Simulation summary

[rev-vdW-DF2] Bi2SSe2 (C2/m), at 0.5 GPa: harmonic mean of the directional hole effective masses = 0.424 m₀
[r²SCAN] K2AgAuSe2 (C2/m, monoclinic): harmonic mean of the directional hole effective masses = 0.842 m₀, polycrystalline shear modulus in the Voigt-Reuss-Hill approximation = 8.75 GPa, Hill Young's modulus E_H = 22.52 GPa, Poisson's ratio ν_H in the Hill approximation = 0.288, aggregate compressional wave velocity V_P = 2.401 km s⁻¹
[HSE06] Na2CdZnF6 (Fm-3m) (remark: doubtful): harmonic mean of the directional hole effective masses = 0.988 m₀
[PBEsol] LaPS (Pnma, orthorhombic), -1.5% [100] uniaxial strain (remark: doubtful: the gap is so narrow that the bands may be inverted): harmonic mean of the directional hole effective masses = 2.232 m₀
[LDA] ordered Sc0.25Al0.75N (R3m, rhombohedral), (11-20) in-plane biaxial strain of -2.25%, no out-of-plane cell relaxation (remark: doubtful): harmonic mean of the directional hole effective masses = 1.095 m₀
[vdW-DF] CsK2Ag3C6 (C2/m, monoclinic): harmonic mean of the directional hole effective masses = 1.136 m₀
[r²SCAN+D3(BJ)] C3H3BrO2 (Cmc21, orthorhombic), under 4 GPa pressure (remark: doubtful): harmonic mean of the directional hole effective masses = 2.640 m₀
[HLE16] Ca3V2O8 (C2/m) (remark: doubtful): harmonic mean of the directional hole effective masses = 3.439 m₀
[PBEsol] Mg4SSe3 (Amm2), +3.6% biaxial strain in the (001) plane: harmonic mean of the directional hole effective masses = 0.546 m₀, ΔE vs. the undeformed cell = 7.362 meV atom⁻¹, mean biaxial stress (tension positive) = 1.233 GPa
[PBEsol] zirconium dioxide (Pca21, orthorhombic): harmonic mean of the directional hole effective masses = 1.928 m₀
[PBEsol] WTeO6 (P-3, trigonal) (remark: doubtful: two programs disagree under PBEsol): harmonic mean of the directional hole effective masses = 5.355 m₀
[GLLB-SC] ZnSnSSe (P63mc, hexagonal), biaxial ε_∥ = -0.5%, (0001) plane: harmonic mean of the directional hole effective masses = 0.644 m₀
[r²SCAN+D4] C2N2S2Se (Pnma), at 1 GPa: harmonic mean of the directional hole effective masses = 1.980 m₀
[r²SCAN+D3(BJ)] C34H20F4O2 (P-1), at 6 GPa (remark: doubtful): harmonic mean of the directional hole effective masses = 1.381 m₀
[MGGAC] LiSbO2 (P4/nmm, tetragonal): harmonic mean of the directional hole effective masses = 0.570 m₀, median optical transition energy E_med = 4.884 eV
[r²SCAN] CdCr2SnO6 (R3) (remark: doubtful): harmonic mean of the directional hole effective masses = 3.513 m₀